Calculated properties

Compound & Space group & System & Functional & Computed bandgap [eV] \\
\hline
Cu2O3 & Fdd2, no. 43 & same cell size and shape as Ag2O3 & hybrid DFT (HSE06) & 1.20 \\